Hg4S2SeTe in P3m1 / r2SCAN meta-GGA / crystal density: 7.599 g/cm³ / mean nearest-neighbour (NN) spacing: 2.625 Å / lattice parameter a: 4.353 Å / c lattice constant: 28.57 Å / Hg-site bond length averaged over the 4 nearest neighbours: 2.674 Å
monoclinic Ti2HfSi3 in C2, No. 5 / r2SCAN meta-GGA / lattice parameter a: 8.114 Å / b-axis lattice constant: 9.520 Å / c lattice constant: 5.113 Å / crystal density: 6.386 g/cm³ / mean nearest-neighbour (NN) spacing: 2.489 Å / conventional unit-cell parameter β: 109.3 deg
rhombohedral AgAu in R-3m, No. 166 / r2SCAN meta-GGA / electronic density of states near the Fermi level (within about 0.2 eV): 0.263 states/eV per atom / Fermi-surface average of v_F: 14.14 10⁵ m/s / relative total energy (P21/m phase taken as zero): 15.21 meV per atom
Nb3Cu2Al4 in C2/m / vdW-DF-cx / electronic density of states near the Fermi level (within about 0.2 eV): 0.572 states/eV per atom
tetragonal Mg2GeO4 in I-42d, No. 122, biaxially strained by +3% in the (001) plane / HSE06 hybrid DFT / calculated band gap: 5.02 eV; vs measured: Mg2GeO4 (spinel, Fd-3m): optical gap = 5.1 eV (film, spectroscopic ellipsometry)
orthorhombic V4Ta3Hf in Cmmm, No. 65 / GGA-PBEsol / heat of formation: 0.07 eV per atom
LaCu2AsP in Fmm2 / r2SCAN meta-GGA / crystal density: 6.912 g/cm³ / mean nearest-neighbour (NN) spacing: 2.529 Å
triclinic SrSbS4 in P-1, No. 2, (001) plane strained biaxially by +3%, remaining dimensions unchanged / HSE06 hybrid DFT / calculated direct gap E_g,dir: 1.934 eV